At the r²SCAN level, the (100) face of ZrTiO4 [Pmma] (5.8 Å thick) shows an ionization potential of 6.70 eV.
At the LDA level, a two-dimensional crystal of HfSSe shows an ionization potential of 5.86 eV.
At the GGA-PBE level, the (100) face of Ga3AsSb2 [Imm2] (8.6 Å thick) shows an ionization potential of 4.69 eV.
According to GGA-PBEsol, the (11-20) surface of Cd2SSe [P3m1] (8.4 Å film) has an ionization potential of 5.98 eV.